Relaxed structures from a DFT study of Co on Ga's site at the threading mixed (a+c) dislocation in GaN (P63mc)

They can include metastable forms and reference structures, such as a clean host or a free molecule. Learned potentials proposed many of the starting structures, and made any amorphous part.

The defect in the dipole's cell (CoGa335N336, charge -1, net moment 3 μB), relaxed in r2SCAN:
672
Lattice="19.2073 -19.3712 2.4399 18.9034 19.3712 -3.2153 0 0 10.3674" pbc="T T T"
N 16.962 11.994 -1.858
N 21.711 9.217 -1.773
N 20.173 11.986 -1.751
N 23.338 11.997 -1.79
N 15.502 14.843 -1.779
Ga 13.682 10.175 -1.553
N 18.736 14.771 -1.644
N 21.925 14.764 -1.629
Ga 28.042 7.45 -1.507
Ga 26.45 10.164 -1.371
N 20.631 17.537 -1.423
N 17.456 17.572 -1.429
Ga 16.894 10.123 -1.271
Ga 15.344 12.954 -1.307
Ga 24.912 7.426 -1.201
Ga 23.299 10.161 -1.177
Ga 24.938 12.917 -1.182
Ga 26.619 4.718 -1.129
Ga 18.547 7.353 -1.139
Ga 21.757 7.39 -1.085
Ga 20.114 10.136 -1.145
Ga 18.573 12.902 -1.12
Ga 21.774 12.909 -1.084
Ga 17.147 15.696 -0.985
Ga 20.335 4.615 -0.913
Ga 23.51 4.649 -0.94
Ga 20.358 15.672 -0.929
Ga 28.59 2.088 -0.803
Ga 25.459 1.912 -0.701
Ga 19.078 18.45 -0.705
Ga 35.337 0.978 -0.623
Ga 32.203 1.269 -0.621
Ga 19.142 1.824 -0.625
Ga 22.302 1.866 -0.636
Ga 30.322 -0.514 -0.509
Ga 27.369 -0.812 -0.354
N 32.567 4.788 -0.369
Ga 24.226 -0.891 -0.333
N 7.079 4.641 -0.279
Ga 12.85 0.539 -0.126
Ga 34.168 3.787 -0.114
N 10.353 4.576 -0.111
N 8.861 7.395 -0.064
Ga 26.232 -3.634 0.001
Ga 9.881 0.842 0.032
Ga 6.731 0.913 0.042
Ga 3.566 0.92 0.055
N 10.524 10.204 0.094
N 31.419 -4.37 0.181
Ga 29.556 -3.572 0.19
N 12.12 7.323 0.221
Ga 16.794 -3.798 0.317
Ga 5.443 3.697 0.265
Ga 8.654 3.666 0.333
N 29.556 4.798 0.268
N 13.721 4.407 0.409
N 27.981 7.472 0.433
N 13.725 10.176 0.422
Ga 7.211 6.472 0.454
Ga 11.927 3.579 0.56
Ga 10.428 6.417 0.641
N 15.33 7.283 0.594
N 26.406 10.185 0.574
Ga 31.307 -6.264 0.717
N 12.203 -4.77 0.727
Ga 31.19 4.068 0.718
N 24.891 7.421 0.745
N 16.918 10.125 0.695
N 15.377 12.97 0.664
Ga 15.399 -6.586 0.835
N 26.593 4.693 0.813
N 18.565 7.333 0.825
N 20.115 10.137 0.813
N 23.278 10.169 0.773
N 18.574 12.919 0.841
N 24.895 12.948 0.766
N 10.643 -7.434 0.885
N 17.127 4.505 0.928
Ga 29.607 6.602 0.885
N 21.759 7.377 0.87
Ga 12.083 9.211 0.866
N 21.751 12.93 0.87
N 33.486 -1.654 1.009
N 20.361 4.583 1.047
N 23.521 4.625 1.011
Ga 13.673 6.294 1.02
N 17.134 15.727 0.979
N 20.326 15.705 1.028
Ga 13.844 -9.268 1.074
N 28.642 2.01 1.149
Ga 28.018 9.274 1.061
Ga 13.695 12.057 1.08
N 7.55 -7.385 1.237
Ga 13.846 -4.061 1.187
Ga 33.084 -3.556 1.215
Ga 15.275 9.179 1.192
N 19.04 18.494 1.25
Ga 12.276 -6.583 1.336
N 9.225 -4.664 1.268
N 35.354 1.03 1.337
N 32.227 1.352 1.318
N 19.167 1.781 1.334
N 22.33 1.835 1.321
N 25.491 1.878 1.257
Ga 26.502 6.534 1.313
Ga 24.877 9.251 1.342
N 30.297 -0.531 1.421
N 16.009 1.638 1.352
Ga 28.195 3.836 1.404
Ga 16.95 6.403 1.405
Ga 18.507 9.204 1.407
Ga 16.929 11.988 1.359
Ga 23.338 11.994 1.444
Ga 15.437 14.808 1.417
Ga 10.692 -9.239 1.501
N 6.16 -4.606 1.498
Ga 20.188 6.453 1.549
Ga 23.37 6.481 1.518
Ga 21.714 9.228 1.457
Ga 20.154 11.98 1.475
N 11.201 -1.985 1.564
N 24.241 -0.924 1.621
N 27.37 -0.849 1.594
Ga 15.601 3.513 1.585
Ga 18.699 14.748 1.574
Ga 21.901 14.749 1.599
N 8.057 -1.849 1.685
N 14.762 -1.366 1.704
N 17.903 -1.057 1.722
N 21.081 -0.965 1.657
Ga 18.809 3.654 1.743
Ga 25.136 3.734 1.677
Ga 9.163 -6.503 1.781
N 4.896 -1.831 1.764
Ga 35.132 -0.862 1.751
N 12.832 0.569 1.804
Ga 21.997 3.699 1.766
N 34.143 3.871 1.82
Ga 17.422 17.534 1.793
Ga 20.597 17.513 1.803
Ga 10.83 -3.822 1.85
N 23.029 -3.712 1.935
Ga 32.117 -0.588 1.877
N 19.873 -3.749 2.017
N 26.233 -3.674 1.96
N 3.593 0.943 2.01
N 6.756 0.94 1.996
N 9.896 0.882 1.984
Ga 23.97 0.95 2.037
Ga 27.151 1.032 1.975
Ga 30.345 1.444 2.012
N 23.069 -14.724 2.126
Ga 7.765 -3.708 2.136
N 29.495 -3.56 2.142
Ga 17.669 0.831 2.103
Ga 20.807 0.911 2.074
Ga 33.843 2.015 2.128
N 19.901 -14.718 2.195
N 21.623 -6.487 2.185
N 24.816 -6.461 2.161
Ga 14.654 0.578 2.249
N 5.468 3.719 2.223
N 21.63 -11.979 2.271
N 24.827 -11.968 2.252
N 23.269 -9.225 2.258
N 26.487 -9.199 2.314
N 28.059 -6.406 2.304
N 16.771 -3.881 2.255
Ga 4.629 -3.691 2.258
Ga 29.046 -1.677 2.324
N 8.684 3.699 2.295
N 16.784 -14.651 2.389
N 18.475 -11.965 2.435
N 20.093 -9.245 2.36
N 18.474 -6.537 2.373
Ga 19.557 -1.883 2.436
Ga 22.719 -1.84 2.375
Ga 25.884 -1.793 2.36
Ga 12.878 -1.398 2.406
Ga 9.704 -1.003 2.387
N 7.231 6.487 2.414
Ga 19.606 -18.451 2.53
Ga 16.392 -2.034 2.532
Ga 3.344 -0.924 2.494
Ga 6.518 -0.93 2.454
N 11.957 3.596 2.516
N 31.069 3.776 2.535
N 16.938 -9.254 2.622
N 10.463 6.431 2.607
Ga 21.475 -15.683 2.727
N 31.351 -6.308 2.704
Ga 21.493 -4.621 2.684
Ga 24.67 -4.583 2.652
Ga 11.562 1.701 2.715
Ga 2.041 1.846 2.737
Ga 8.383 1.819 2.726
Ga 5.21 1.851 2.714
Ga 18.337 -15.675 2.842
N 15.335 -11.932 2.757
Ga 23.241 -7.369 2.838
N 15.34 -6.558 2.774
Ga 27.927 -4.497 2.759
N 29.544 6.545 2.823
N 12.118 9.199 2.839
Ga 20.063 -12.918 2.944
Ga 23.224 -12.906 2.853
Ga 21.699 -10.151 2.937
Ga 24.877 -10.123 2.908
Ga 20.091 -7.408 2.95
Ga 26.449 -7.323 2.889
Ga 18.39 -4.682 2.857
Ga 7.098 4.616 2.943
Ga 32.674 4.691 2.876
Ga 28.088 -10.109 3.033
N 13.786 -9.237 3.014
N 13.727 -3.78 3.005
N 13.735 6.299 2.999
N 27.969 9.247 3.002
N 13.723 12.066 3.048
Ga 18.553 -10.161 3.12
Ga 29.685 -7.269 3.131
Ga 10.359 4.535 3.102
Ga 16.939 -12.883 3.182
N 12.203 -11.892 3.204
Ga 16.97 -7.438 3.236
N 33.12 -3.53 3.2
Ga 8.85 7.384 3.153
N 15.309 9.173 3.163
N 12.214 -6.526 3.276
Ga 15.318 -4.72 3.33
N 28.096 3.749 3.341
N 26.446 6.492 3.257
N 24.85 9.236 3.289
Ga 10.487 10.202 3.31
N 16.955 12 3.326
N 10.636 -9.205 3.442
Ga 31.381 -4.445 3.367
N 16.979 6.38 3.371
Ga 12.08 7.306 3.431
N 18.524 9.198 3.369
N 21.71 9.217 3.41
N 20.17 11.988 3.433
N 23.337 11.997 3.394
N 15.47 14.855 3.397
Ga 15.414 -10.141 3.451
N 15.54 3.521 3.524
Ga 29.7 4.746 3.513
N 20.179 6.429 3.506
N 23.336 6.451 3.469
N 18.729 14.772 3.537
Ga 13.83 -12.802 3.601
N 25.067 3.683 3.624
Ga 13.762 4.425 3.646
Ga 13.678 10.175 3.638
N 21.923 14.765 3.554
Ga 13.84 -7.444 3.673
N 9.104 -6.462 3.724
N 35.099 -0.818 3.706
N 18.767 3.622 3.702
N 21.945 3.657 3.72
Ga 28.041 7.45 3.676
N 10.735 -3.739 3.786
N 32.083 -0.568 3.815
Ga 15.296 7.297 3.805
Ga 26.45 10.164 3.813
N 20.629 17.538 3.76
N 17.45 17.575 3.753
Ga 12.265 -10.106 3.872
N 27.079 0.979 3.934
Ga 16.891 10.125 3.913
Ga 15.333 12.957 3.88
Ga 12.35 -4.727 3.973
N 20.75 0.861 4.028
N 23.902 0.898 3.993
N 30.284 1.355 3.951
Ga 18.546 7.355 4.045
Ga 24.912 7.427 3.982
Ga 20.113 10.137 4.039
Ga 23.298 10.161 4.006
Ga 24.937 12.917 4.001
Ga 10.708 -7.416 4.129
N 7.7 -3.659 4.082
N 17.619 0.79 4.053
N 33.838 2.095 4.076
Ga 17.084 4.559 4.141
Ga 26.619 4.718 4.054
Ga 21.756 7.391 4.099
Ga 18.571 12.903 4.066
Ga 21.773 12.909 4.1
N 4.58 -3.652 4.21
Ga 33.45 -1.751 4.226
N 14.616 0.55 4.183
Ga 23.51 4.649 4.243
Ga 17.15 15.7 4.203
N 22.66 -1.891 4.329
N 25.824 -1.848 4.314
N 28.963 -1.752 4.278
N 12.824 -1.326 4.342
N 9.646 -0.952 4.346
Ga 20.334 4.615 4.27
Ga 20.357 15.673 4.254
N 19.502 -1.938 4.391
N 3.296 -0.882 4.448
N 6.462 -0.884 4.41
Ga 28.588 2.087 4.38
N 19.629 -18.42 4.487
Ga 7.575 -7.385 4.478
Ga 9.254 -4.69 4.512
N 16.388 -2.113 4.483
Ga 22.301 1.866 4.547
Ga 25.457 1.913 4.482
Ga 19.078 18.451 4.48
N 21.437 -4.663 4.636
N 24.629 -4.621 4.61
Ga 35.327 0.969 4.557
Ga 32.197 1.26 4.562
Ga 15.986 1.715 4.574
Ga 19.14 1.825 4.559
N 21.493 -15.661 4.681
Ga 6.151 -4.622 4.734
N 27.889 -4.557 4.721
Ga 30.308 -0.519 4.679
N 11.499 1.782 4.673
N 1.995 1.888 4.691
N 5.167 1.891 4.669
N 8.344 1.866 4.683
N 18.343 -15.641 4.791
N 23.231 -12.891 4.808
N 23.215 -7.388 4.793
N 18.31 -4.739 4.802
Ga 11.148 -2.071 4.797
Ga 27.356 -0.81 4.828
N 32.567 4.787 4.814
N 20.055 -12.901 4.894
N 21.681 -10.151 4.889
N 24.878 -10.123 4.866
N 20.043 -7.429 4.897
N 26.44 -7.346 4.853
Ga 8.024 -1.883 4.912
Ga 14.734 -1.283 4.942
Ga 17.883 -0.995 4.943
Ga 21.058 -0.926 4.884
Ga 24.219 -0.891 4.851
N 7.078 4.64 4.905
N 28.106 -10.116 4.998
Ga 4.864 -1.853 4.992
N 16.911 -12.859 5.124
N 18.517 -10.16 5.065
N 29.707 -7.296 5.102
Ga 12.849 0.539 5.058
Ga 34.166 3.783 5.069
N 10.353 4.575 5.073
N 8.859 7.393 5.12
Ga 18.088 -17.508 5.248
N 16.9 -7.468 5.179
Ga 23.007 -3.678 5.163
Ga 26.206 -3.637 5.187
Ga 9.881 0.842 5.216
Ga 3.564 0.919 5.239
Ga 6.73 0.913 5.225
N 15.201 -4.811 5.268
N 31.268 -4.406 5.293
Ga 19.861 -3.71 5.25
N 10.518 10.198 5.281
Ga 19.951 -14.756 5.429
Ga 23.104 -14.751 5.355
N 15.359 -10.156 5.392
Ga 21.624 -6.461 5.417
Ga 24.801 -6.431 5.387
Ga 29.454 -3.556 5.389
Ga 5.442 3.696 5.449
N 12.119 7.321 5.405
N 13.766 -12.835 5.54
Ga 21.66 -11.99 5.504
Ga 24.838 -11.976 5.477
Ga 23.276 -9.214 5.488
Ga 26.475 -9.189 5.537
Ga 28.022 -6.376 5.526
Ga 16.792 -3.798 5.501
Ga 8.653 3.666 5.516
N 29.556 4.799 5.451
Ga 16.857 -14.707 5.629
Ga 20.121 -9.237 5.596
N 13.765 -7.477 5.613
Ga 18.496 -6.508 5.613
N 13.721 4.406 5.593
Ga 7.21 6.471 5.638
N 27.981 7.472 5.616
N 13.729 10.173 5.608
Ga 18.527 -11.986 5.674
Ga 11.927 3.579 5.743
N 12.203 -10.133 5.812
Ga 10.428 6.417 5.824
N 15.33 7.282 5.778
N 26.406 10.185 5.757
N 15.38 12.975 5.846
Ga 16.986 -9.265 5.863
Ga 31.267 -6.284 5.932
N 12.203 -4.77 5.911
Ga 31.19 4.07 5.901
N 24.89 7.421 5.928
N 16.919 10.125 5.879
Ga 15.403 -11.969 5.998
Ga 15.398 -6.586 6.019
N 26.592 4.695 5.996
N 18.565 7.332 6.008
Ga 12.083 9.213 6.048
N 20.116 10.136 5.996
N 23.278 10.169 5.957
N 18.577 12.918 6.025
N 24.896 12.947 5.95
N 10.642 -7.434 6.069
N 17.127 4.505 6.112
Ga 29.608 6.603 6.069
N 21.759 7.377 6.053
N 21.752 12.929 6.053
N 33.474 -1.652 6.192
N 20.36 4.583 6.231
N 23.52 4.626 6.195
Ga 13.673 6.294 6.204
Ga 28.018 9.274 6.245
Ga 13.676 12.074 6.247
N 17.163 15.731 6.162
N 20.336 15.706 6.211
Ga 13.844 -9.268 6.258
N 28.639 2.015 6.331
Ga 12.272 -11.931 6.446
N 7.55 -7.385 6.421
Ga 13.846 -4.061 6.371
N 25.486 1.882 6.44
Ga 15.274 9.18 6.375
N 19.049 18.497 6.434
Ga 12.276 -6.583 6.519
N 9.225 -4.664 6.452
Ga 33.136 -3.524 6.537
N 35.351 1.035 6.516
N 32.226 1.356 6.5
N 16.009 1.638 6.536
N 19.166 1.781 6.518
N 22.329 1.836 6.505
Ga 26.501 6.535 6.496
Ga 24.878 9.252 6.526
Ga 16.927 11.988 6.541
N 30.287 -0.519 6.606
Ga 28.194 3.84 6.587
Ga 16.95 6.403 6.589
Ga 18.507 9.203 6.591
Ga 21.715 9.228 6.641
Ga 23.339 11.994 6.627
Ga 15.47 14.809 6.62
Ga 10.692 -9.239 6.684
N 6.159 -4.606 6.682
N 11.2 -1.985 6.748
Ga 20.188 6.453 6.733
Ga 23.37 6.482 6.702
Ga 20.155 11.979 6.658
N 21.078 -0.964 6.841
N 24.236 -0.922 6.805
N 27.356 -0.835 6.774
Ga 15.6 3.513 6.769
Ga 18.713 14.748 6.761
Ga 21.906 14.748 6.783
N 4.895 -1.831 6.947
N 8.057 -1.849 6.869
N 14.762 -1.366 6.888
N 17.901 -1.057 6.906
Ga 35.134 -0.852 6.939
Ga 18.808 3.654 6.927
Ga 21.996 3.7 6.95
Ga 25.135 3.737 6.861
Ga 9.163 -6.503 6.965
Ga 10.83 -3.822 7.034
N 12.831 0.569 6.988
N 34.142 3.873 7.003
Ga 17.432 17.537 6.977
Ga 20.603 17.514 6.988
N 23.022 -3.712 7.119
N 26.213 -3.672 7.145
Ga 32.105 -0.581 7.067
N 18.041 -17.457 7.202
N 19.87 -3.75 7.201
N 3.592 0.943 7.194
N 6.755 0.94 7.18
N 9.895 0.882 7.168
Ga 23.968 0.951 7.221
Ga 27.147 1.039 7.158
Ga 30.343 1.453 7.196
N 23.068 -14.724 7.309
N 24.813 -6.461 7.345
Ga 7.765 -3.708 7.319
N 29.421 -3.517 7.291
Ga 17.669 0.831 7.287
Ga 20.806 0.911 7.258
Ga 33.841 2.017 7.312
N 19.898 -14.72 7.379
N 24.826 -11.969 7.435
N 23.268 -9.226 7.442
N 21.621 -6.488 7.369
N 16.769 -3.882 7.438
Ga 4.628 -3.69 7.441
Ga 14.653 0.578 7.433
N 5.468 3.72 7.407
N 21.629 -11.98 7.455
N 20.092 -9.246 7.544
N 26.485 -9.199 7.499
N 28.054 -6.399 7.49
Ga 25.88 -1.791 7.542
Ga 29.029 -1.664 7.508
N 8.684 3.699 7.479
N 16.782 -14.654 7.572
N 18.474 -11.966 7.619
N 18.473 -6.537 7.556
Ga 19.555 -1.883 7.62
Ga 22.717 -1.84 7.559
Ga 12.877 -1.398 7.59
Ga 9.704 -1.002 7.57
Ga 6.518 -0.93 7.637
N 7.232 6.489 7.598
Ga 19.602 -18.453 7.714
Ga 16.392 -2.034 7.716
Ga 3.343 -0.923 7.677
N 11.957 3.596 7.7
N 31.069 3.777 7.718
N 16.937 -9.254 7.805
Ga 24.663 -4.583 7.837
N 10.463 6.432 7.791
Ga 21.473 -15.684 7.911
N 15.335 -11.933 7.941
N 31.342 -6.331 7.883
Ga 21.49 -4.622 7.868
Ga 27.926 -4.486 7.946
Ga 11.561 1.702 7.899
Ga 2.04 1.847 7.921
Ga 8.383 1.819 7.91
Ga 5.209 1.851 7.897
Ga 18.334 -15.678 8.025
Ga 23.223 -12.907 8.037
Ga 23.24 -7.37 8.022
N 15.34 -6.559 7.957
Ga 18.388 -4.682 8.041
N 29.544 6.545 8.007
N 12.12 9.199 8.022
Ga 20.062 -12.919 8.128
Ga 21.698 -10.152 8.121
Ga 24.877 -10.122 8.092
Ga 20.09 -7.409 8.133
Ga 26.45 -7.321 8.072
Ga 7.098 4.617 8.127
Ga 32.674 4.691 8.06
Ga 28.086 -10.109 8.217
N 13.787 -9.238 8.198
N 13.727 -3.78 8.189
N 13.735 6.299 8.182
N 27.969 9.247 8.186
N 13.735 12.061 8.23
Ga 18.553 -10.162 8.304
Ga 29.698 -7.261 8.314
Ga 10.359 4.536 8.285
Ga 8.852 7.387 8.337
N 15.312 9.17 8.348
Ga 16.938 -12.885 8.366
N 12.203 -11.892 8.387
Ga 16.969 -7.439 8.42
N 26.446 6.492 8.441
N 12.214 -6.526 8.459
Ga 15.318 -4.72 8.514
Co 31.368 -4.382 8.523
N 33.204 -3.479 8.471
N 28.096 3.75 8.525
N 24.851 9.235 8.472
Ga 10.496 10.209 8.49
Ga 15.414 -10.142 8.635
N 10.636 -9.205 8.626
N 16.979 6.38 8.555
Ga 12.08 7.307 8.614
N 18.526 9.195 8.553
N 15.54 3.521 8.708
Ga 29.7 4.747 8.697
N 20.179 6.428 8.69
N 23.336 6.45 8.653
Ga 13.83 -12.803 8.784
N 25.068 3.683 8.808
Ga 13.762 4.425 8.83
Ga 13.84 -7.444 8.856
N 9.105 -6.462 8.908
N 35.124 -0.795 8.889
N 18.767 3.621 8.886
N 21.945 3.657 8.904
N 10.736 -3.739 8.97
N 32.098 -0.553 9
Ga 15.297 7.296 8.988
Ga 12.265 -10.107 9.056
N 27.083 0.98 9.119
N 30.288 1.363 9.137
Ga 12.35 -4.727 9.156
N 17.62 0.789 9.236
N 20.751 0.861 9.212
N 23.904 0.897 9.177
Ga 10.708 -7.416 9.313
N 7.702 -3.659 9.265
N 33.844 2.101 9.262
Ga 17.084 4.558 9.324
N 4.584 -3.652 9.393
Ga 33.479 -1.728 9.412
N 14.617 0.55 9.366
N 22.666 -1.891 9.513
N 25.835 -1.846 9.499
N 28.98 -1.747 9.469
N 12.824 -1.326 9.526
N 9.646 -0.952 9.53
N 19.504 -1.937 9.575
N 3.3 -0.881 9.632
N 6.464 -0.884 9.593
N 19.627 -18.419 9.67
Ga 7.576 -7.386 9.661
Ga 9.255 -4.69 9.695
N 16.389 -2.113 9.667
N 21.443 -4.662 9.82
N 24.645 -4.617 9.797
Ga 15.987 1.715 9.758
N 21.493 -15.66 9.864
Ga 6.153 -4.622 9.917
N 27.939 -4.545 9.923
N 11.5 1.782 9.857
N 1.998 1.89 9.875
N 5.168 1.891 9.853
N 8.345 1.866 9.867
N 18.342 -15.64 9.974
N 23.232 -12.89 9.992
N 23.219 -7.385 9.977
N 26.45 -7.341 10.037
N 18.313 -4.739 9.986
Ga 11.149 -2.071 9.981
N 20.056 -12.9 10.077
N 21.683 -10.15 10.072
N 24.881 -10.121 10.05
N 20.045 -7.428 10.081
Ga 8.026 -1.883 10.095
Ga 14.735 -1.283 10.125
Ga 17.885 -0.995 10.127
Ga 21.062 -0.926 10.068
N 18.518 -10.159 10.249
N 28.111 -10.11 10.184
Ga 4.867 -1.853 10.175
N 16.911 -12.858 10.307
N 29.729 -7.281 10.294
Ga 23.016 -3.678 10.346
Ga 18.087 -17.506 10.431
N 16.901 -7.468 10.363
Ga 19.864 -3.709 10.434
Ga 23.104 -14.751 10.538
N 15.202 -4.81 10.452
Ga 19.951 -14.756 10.613
N 15.359 -10.155 10.576
Ga 21.627 -6.46 10.601
Ga 24.807 -6.429 10.57
N 13.766 -12.835 10.724
Ga 21.661 -11.989 10.688
Ga 24.839 -11.974 10.661
Ga 23.278 -9.212 10.671
Ga 26.478 -9.185 10.72
Ga 28.037 -6.372 10.707
Ga 16.857 -14.706 10.813
Ga 20.122 -9.237 10.78
N 13.766 -7.477 10.797
Ga 18.498 -6.508 10.797
Ga 18.527 -11.985 10.858
N 12.203 -10.133 10.995
Ga 16.986 -9.265 11.047
Ga 15.403 -11.969 11.182
Ga 12.272 -11.931 11.63
N 18.048 -17.45 12.386
